[rev-vdW-DF2] SiH2Cl* on iPr-amd-precovered Si-terminated CoSi2(111) (1.3 iPr-amd per nm²), 1.49 nm² cell, iPr-amd: N,N'-diisopropylacetamidinate (remark: this method missed its lab check on clean surfaces): ΔE_form with SiH4, HCl and H2 gases as the energy reference = -1.75 eV
[PBEsol on r2SCAN geometries] molybdenum monophosphide (#187), vacancy-assisted Bi migration, replacing molybdenum, with a molybdenum-site vacancy as its partner (remark: not checked against measurements; a structure wasn't relaxed in its final electronic state): solute–vacancy binding energy (positive = attractive) = 0.48 eV
[r2SCAN meta-GGA] RuAl (Pm-3m), interstitial I, another low site, I takes a site of Al and pushes that atom out, I next to 7 Ru and 5 Al, host Al/Ru displaced off the lattice sites, 0.13 Å from the nearest ideal Al site (remark: rough, from a coarse k-mesh): relaxation volume ΔV_rel = 33.8 Å³
[r2SCAN meta-GGA] 4H-carborundum, B substituting for Si neighboring a C antisite on the Si site, 4H, q = +1, Si site (4 × C at 1.88–1.89 Å) (remark: such values missed their lab check): initial-state shift in C 1s core-electron binding energy (ΔCEBE) from its perfect-crystal value, for a single atom 3.0 Å from the defect center = 0.53 eV, initial-state shift in C 1s core-electron binding energy (ΔCEBE) from its perfect-crystal value, for a single atom 3.4 Å from the defect center = 1.97 eV